{"compound": "gaseous Ga(NMe2)(OH)2", "method": "PBE0-D3(BJ)", "electric dipole moment [D]": 1.92, "HOMO energy level [eV]": -6.44, "calculated energy difference between the LUMO and the HOMO [eV]": 5.58, "ZPE [kJ/mol]": 286.6, "S° at T = 298 K [J/(mol K)]": 395, "strongest IR band position (harmonic) [cm^-1]": 2981}
{"compound": "gaseous Ti(C14H18)(Me)2 (C14H18 has SMILES CC1=C(C)C2=C(C)C(C)=C(C)C2=C1C)", "system": "from the crystal with space group P21/c, 4 formula units per primitive cell", "method": "rev-vdW-DF2", "dipole moment μ [D]": 1.23, "average length of the Ti–C bonds [Å]": 2.287}
{"compound": "Rh–Bi pair (neutral atoms, isolated)", "system": "lowest electronic state found, positive if the Bi end is positive", "method": "scalar-relativistic r²SCAN", "dipole moment with the atoms 0.9 Å apart [D]": 2.76, "dipole moment with the atoms 1 Å apart [D]": 0.98, "dipole moment with the atoms 1.1 Å apart [D]": 1.11, "dipole moment with the atoms 1.2 Å apart [D]": 1.98, "dipole moment with the atoms 1.3 Å apart [D]": 1.09, "dipole moment with the atoms 1.4 Å apart [D]": 0.80}
{"compound": "gaseous SbEt2", "system": "name: diethylantimony", "method": "ωB97M-V without VV10//ωB97X-D3(BJ)", "μ [D]": 0.93}